We ran VASP (PBEsol, Makov-Payne) on O on a threefold site next to Sn and La in HfO2 at a relative chemical potential Δμ(O) of −2 eV and found that its thermodynamic trap depth for the first electron is 0.183 eV, its vertical excitation energy of the first trapped electron to the conduction band edge is 1.16 eV and its E_bind is 0.121 eV.